According to r2SCAN, Pd on Si's site in zinc-blende SiGe (F-43m) (an ordered alloy, net spin 0 μB at charge 0 and 1 μB at charge -1) (remark: the same atoms are lower as another defect; the spin is unsure; such values missed their lab check) has a reorganisation energy λ for q = 0, starting at the q = -1 equilibrium geometry of 0.15 eV, a S (q = 0, from the q = -1 geometry) of 15, an effective vibrational energy ħΩ of the charge 0 state along the 0/-1 configuration coordinate of 10 meV, a reorganisation energy λ for q = -1, starting at the q = 0 equilibrium geometry of 0.07 eV, a S (q = -1, from the q = 0 geometry) of 8.2 and an effective vibrational energy ħΩ of the charge -1 state along the 0/-1 configuration coordinate of 8 meV.

According to HSE06 + a hydrogenic model with r2SCAN's band mass, Nb on Si's site in 3C-SiC (F-43m) (remark: less sure for a partly filled d or f shell) has a charge-state transition level (0/+1) referenced to the VBM of 2.19 eV and a charge-state transition level (0/+1) under the CBM of 0.04 eV.

According to RPBE ΔSCF on r2SCAN+rVV10 geometries, a Hf atom (bonded to 3 N and C, and to Ru and Al of the surface) of intact adsorbed HfCp(NMe2)3 on bare, unpassivated (110) RuAl (areal coverage of 1.00 per square nanometer) (remark: not checked against measurements; partly dissociated, with a bond stretched by over 18%; at best metastable, as a reacted form is lower; less sure for a transition metal in a compound) has a core-level Hf 4f7/2 binding-energy shift (relative to Hf bonded to 3 N and 5 C in gaseous HfCp(NMe2)3, after adding the adsorbate-free surface's work function) of -0.82 eV.

At the PBE0-D3(BJ) on r2SCAN+rVV10 geometries level, one Ne atom in hydrogenated amorphous silicon, with 10% H (modelled as H12Si108) (at one cell's lowest site, centred 2.24 Å from the nearest atom of the undisturbed glass, closest contact Ne to H 2.36 Å) (remark: not checked against measurements; a learned potential made the glass) shows an incorporation energy relative to the isolated gas species (negative if bound) of 0.03 eV.

At the HSE06 on r2SCAN+rVV10 geometries level, O-deficient, Mn-doped monoclinic HfO2 (P21/c), 6.25% of cation sites holding Mn and 3.12% of O sites empty for charge neutrality (σ = 0, single SQS configuration, Hf30Mn2O62) (remark: not checked against measurements) shows a calculated energy band gap (counting any defect levels) of 3.39 eV.

According to r2SCAN with semicore states, a Zn atom (bonded to 4 O at 1.87 to 2.29 Å) in amorphous oxide with a metal composition of In:Ga:Zn = 4:2:3 (pristine, quenched model 5) (remark: such values missed their lab check; a learned potential made the glass) has a ⁶⁷Zn NMR quadrupolar coupling parameter C_Q of -37.5 MHz.

According to ωB97M-V/SMD//B3LYP-D4, the aqueous reaction of water with the SiO2 model cluster Si(OH)3-OSi(OH)3 that breaks the Si–O bond (no further explicit waters, etchant at 1 mol/L, associative path) (remark: this method missed its lab check) has an E_elec(RC) rel. to isolated reactants of -32.0 kJ/mol, an Eel(TS1, Si-O formation) − Eel(separated reactants) of 51.9 kJ/mol, an electronic energy of the adduct intermediate relative to the separated reactants of 45.3 kJ/mol, an electronic energy of TS2 (Si-O bond cleavage and H transfer) relative to the separated reactants of 97.3 kJ/mol and an Eel(product complex) − Eel(separated reactants) of -14.3 kJ/mol.

At the RPBE level, SiH3 adsorbed on the clean NiSi(010) surface, indexed in the Pnma setting with b shortest (molecular adsorption, coverage 0.89 nm⁻²) (remark: not checked against measurements; the thin slab distorts; the surface is metastable, as it has a lower form; at best metastable, as a reacted form is lower in r2SCAN+rVV10) shows an adsorption energy (negative if bound) of -1.94 eV.

According to r2SCAN, a Hf atom (bonded to 5 O at 2.05 to 2.30 Å and 2 Mo at 3.13 to 3.42 Å; 2.8 Å into the monoclinic HfO2(010) from the electrode's outer plane) in a stack of monoclinic HfO2(010) between Mo(110) electrodes (remark: one small model of the interface) has a Bader charge on Hf in the ground state of 2.30 e and an electron accumulation on the atom upon its core ionization, counted over bands within approx. 1 eV of the Fermi level of 0.50.

At the PBEsol level, rutile TiO2 with 2 Al for Ti and 1 O vacancy in 8 formula units (lowest arrangement found, stress-free, space group Cm, the ideal rutile cell's axes a ≤ b) (remark: the same calculation in r2SCAN+rVV10 missed its lab check; a lower form of the rutile cell exists; undoped rutile TiO2 comes out much too soft) shows a soft-mode frequency along the a axis of 264 1/cm, a soft-mode frequency ωs in the b direction of 264 1/cm, a soft TO mode frequency for E ∥ c of 129 1/cm, an a-axis soft-mode contribution normalized to the a-axis ionic dielectric constant of 0.17, a Δε_soft/ε_ion along b of 0.17 and a fraction of the c-axis ionic permittivity due to the soft mode of 0.42.

According to r2SCAN+rVV10//rev-vdW-DF2, dissociation of adsorbed N$_2$H$_4$ into 2 adsorbed NH$_2$ on Ir(111) at a F precoverage of 13.6 nm⁻² (slab area 1.03 × 10⁻¹⁴ cm² per cell) (remark: not checked against measurements) has a ΔEr (each adsorbed species calculated separately) of 0.20 eV.

According to r2SCAN, an In atom (bonded to 4 O; 3.33 Å from the defect) at an O vacancy holding one H (charge +1; as H on metal; the missing O was bonded to 2 Ga and 1 Zn; nearest metals Ga at 1.8 Å, Zn at 2.0 Å, Ga at 2.8 Å, Zn at 3.2 Å and In at 3.3 Å) in a-InGaZnO4 (remark: not checked against measurements; a learned potential made the glass; without the cell's charged background, about 0.2 eV higher per unit of positive charge; with the core hole its sign may differ) has an initial-state chemical shift of the In 1s binding energy from its mean in the defect-free film of 0.21 eV and an initial-state indium 1s core-electron binding energy minus that of the same atom without the defect of 0.12 eV.

According to PBE0-D3(BJ)//ωB97X-D3(BJ), the ionizing collision of an electron with a free CoOF molecule producing CoF + O⁺ + 2e (remark: not checked against measurements; a ground state's spin is unsure) has a thermochemical onset at 0 K of 18.21 eV.

At the transition-state theory on HSE06-D3(BJ)//r2SCAN+rVV10 level, the reaction PH3 → PH2* + H* (opening one of the surface's Si-Si bonds) on H-passivated Si(110) with a single H bonded to every outermost Si atom (at a gas pressure of 10 Pa, in a 1.25 nm² simulation cell) (remark: r2SCAN+rVV10 missed its lab check on sticking probabilities) shows an Arrhenius parameter Ea for the rate constant from the adsorbed state at 250 °C of 1.76 eV, a log10[k(250 °C)/s⁻¹] for the adsorbed precursor state reacting of -6.0, a decadic logarithm of the reverse reaction rate constant, k in s⁻¹, at 250 °C of -0.3 and a log10(r_fwd / s⁻¹) per site at 250 °C, reverse reaction neglected of -13.9.

At the r2SCAN+rVV10//rev-vdW-DF2 level, CH(ads) on Rh(111) (cell cross-section 1.01 nm^2) (remark: the slab's lower magnetic state isn't used) shows an integral formation energy per adsorbate at 1.0 nm⁻², CH4(g)/H2(g) references of 0.60 eV, an integral formation energy per adsorbate at 4.0 nm⁻², CH4(g)/H2(g) references of 0.66 eV, an integral formation energy per adsorbate at 6.0 nm⁻², CH4(g)/H2(g) references of 0.71 eV, an integral formation energy per adsorbate at 7.9 nm⁻², CH4(g)/H2(g) references of 0.76 eV, an integral formation energy per adsorbate at 9.9 nm⁻², CH4(g)/H2(g) references of 0.90 eV and an integral formation energy per adsorbate at 11.9 nm⁻², CH4(g)/H2(g) references of 1.03 eV.

According to r2SCAN, an O atom (bonded to 1 In and 2 Ga; 3.62 Å from the defect) at interstitial H (charge +1; as a hydroxyl; nearest metals Ga at 2.3 Å, Zn at 2.5 Å, Zn at 2.9 Å, In at 3.0 Å and In at 3.1 Å) in amorphous oxide with a metal composition of In:Ga:Zn = 2:2:1 (remark: such values missed their lab check; a learned potential made the glass; the sign means little, as η is near 1) has a ¹⁷O quadrupole coupling constant (C_Q) of -4.01 MHz and a quadrupolar asymmetry of 0.99.

At the r2SCAN with semicore states level, an O atom (bonded to 1 In, 1 Ga and 2 Zn at 1.91 to 2.12 Å) in amorphous oxide with a metal composition of In:Ga:Zn = 1:1:2 (pristine, quenched model 3) (remark: such values missed their lab check; a learned potential made the glass) shows a ¹⁷O quadrupole coupling constant (C_Q) of 2.24 MHz.

At the HISS level, an O vacancy near the interface of HfO2 on Si(001) (2.6 Å into the amorphous HfO2 from interface 2, the lower (001) face of Si against HfO2, at a site bonded to 3 Hf, Fermi level at the VBM of Si, against O2 molecules) (remark: one site in one model; not checked against measurements) shows an E^f (q = +1) of 4.70 eV and an E^f (q = 0) of 6.56 eV.

According to HSE06, GaAu (Pnma) (r2SCAN-optimized geometry with lattice parameters b < a < c) has a Fermi velocity averaged over the Fermi surface of 12.3 ×10⁵ m/s.

According to r2SCAN + SOC + Boltzmann transport with a constant mean free path, In3Rh (P42/mnm) (geometry optimized at the r²SCAN level) (remark: not checked against measurements) has a three-axis average of the transverse orbital MR at a field-mean free path product of 100 T nm of 2.6 %, a three-axis average of the transverse orbital MR at a field-mean free path product of 1000 T nm of 85 %, a three-axis-averaged longitudinal orbital magnetoresistance at Bλ = 100 T·nm of 1.6 % and a three-axis-averaged longitudinal orbital magnetoresistance at Bλ = 1000 T·nm of 35 %.

At the DD-RSH-CAM level, a C-for-Zn substitution in B4 zinc oxide (remark: a further charge may be stable) shows a q_max (stable charge states) of 2 e and a lowest stable defect charge state of 0.00 e.

According to transition-state theory on rev-vdW-DF2//r2SCAN+rVV10 (no better than guessing on published processes), the initial uptake of tricarbonyl(trimethylenemethane)ruthenium after the inhibitor (dimethylamino)trimethylsilane (100 Pa; a layer with a one-molecule gap in each cell wherever it stays) on H-passivated Si(100)-2×1 surface (one H per dimer atom) relative to amorphous SiO2 with 4.1 OH groups per nm² (10 Pa precursor partial pressure) (remark: this method missed its lab check on sticking probabilities; first steps on ideal surfaces, not a film's selectivity; one patch of a glass that a learned potential made; the limits are for a further step that takes 1 s or no time; the reference surface relaxed to a lower form; the slab has a lower form; this approach missed its lab check on selectivity; uptake on H-terminated Si is rough; uptake on SiO2 is rough) has a lower bound of the common logarithm of the H-terminated Si to SiO2 uptake-rate ratio at T = 250 °C of 1.9 and an upper bound on log₁₀[r_uptake(H-terminated Si)/r_uptake(SiO2)] at T = 250 °C of 4.4.

According to r2SCAN-D4//ωB97X-D3(BJ), I atom elimination from BBrI2 upon gas-phase electron capture to leave the BBrI⁻ anion (remark: not checked against measurements) has a thermochemical onset at 0 K of 1.68 eV.

According to LDA, brookite TiO2 with 1 Al for Ti and 1 Sb for Ti in 8 formula units (stress-free, lowest-energy arrangement identified) (remark: the same calculation in r2SCAN+rVV10 missed its lab check; these methods wrongly put other TiO2 phases below rutile; the brookite cell's phonons weren't tested) has an energy relative to rutile of 16.6 meV per formula unit.